## SiH3Cl(ads) → SiH2Cl(ads) + H(ads) on C54-TiSi2(131) (Si/Ti termination, a < b < c)
optB88-vdW//rev-vdW-DF2 results
remark: not checked against measurements
ΔE_rxn (species adsorbed separately): -0.20 eV

## 4H-silicon carbide, Mn at the Si position (MnSi), at a hexagonal (h) Si lattice site, total spin moment 4 μB in the -1 charge state and 5 μB in the -2 charge state
DD-r2SCAN + one-dimensional multiphonon theory with HSE06 coupling results
remark: such values missed their lab check badly, and real capture can be far faster
direct MPE electron capture cross section at 300 K (initial charge -1): 1.7e-20 cm²